Ge2LiPd (space group Pbam, #55)
functional: DFT (r2SCAN)
formation energy: -0.33 eV/atom

Na5BaPbBi (space group R3m)
functional: r2SCAN+rVV10
volume: 29.6 Å³/atom

Cl2Mg3Ru4Y7 (space group P4mm, #99)
functional: r2SCAN+rVV10
density: 5.37 g/cm³
energy above competing phases: 46 meV/atom
cohesive energy: 4.72 eV/atom
states at Fermi level: 0.55 per eV per atom

LiYMgSb2 (space group P3m1)
functional: r2SCAN, of the electrons alone, at long wavelengths
refractive index: 3.370
birefringence: 0.105

Al2CoZr6 (space group P-62m, #189)
functional: DFT (r2SCAN)
width of the hyperbolic range of photon energy: 0.00 eV
chroma C*: 3
lightness L*: 78
redness a*: 3
yellowness b*: 0.00
least plasma energy over polarisations: 2.20 eV

Cu2Si2Sr (space group I4/mmm, #139)
functional: DFT (r2SCAN)
formation energy: -0.38 eV/atom

SmTh (space group R-3m, #166)
functional: DFT (r2SCAN)
remark: 4f moments left out
net magnetic moment: 0.00 μB/atom

Bi6NiRh (space group Pmc2_1, #26)
functional: r2SCAN+rVV10
formation energy: -0.07 eV/atom